[MACE-MPA-0 (machine-learned potential)] tin(IV) nitride [Pnma]: formation energy = 0.28 eV/atom
[DFT-r2SCAN] I₄Li₂Mg [Cmmm]: calculated smallest direct gap = 4.196 eV